Computed values

| compound | case | method | aluminum-27 nuclear quadrupole coupling eQV_zz/h [MHz] | spin density integrated over the atom's Voronoi cell [electrons] |
|---|---|---|---|---|
| theta-alumina | oxygen–aluminum divacancy (Va<sub>O</sub>–Va<sub>Al</sub>), charge +1, spin 1, on the Al site with 4 O at a mean 1.77 Å and the O site with 3 Al at a mean 1.83 Å, about C1 symmetry, nucleus: Al with 6 O at 1.82 to 1.95 Å, part of the defect, 3.57 Å from the atom with the most spin | r2SCAN on HSE06 geometries | 5.77 | -0.008 |
| w-aluminum nitride | nitrogen–aluminum divacancy (Va<sub>N</sub>–Va<sub>Al</sub>), charge -1, spin 1/2, about Cs symmetry, nucleus: Al with 4 N at 1.87 to 1.93 Å, 5.05 Å from the atom with the most spin, mean of 2 alike | r2SCAN on HSE06 geometries | 5.11 | 0.004 |